## Sr₂CaRuO₆ (No. 225)
PBEsol results
remark: not the ground state
energy of formation: -2.21 eV per atom

## RbNaPb₂SbAs (No. 8)
r2SCAN results
energy of formation: -0.40 eV per atom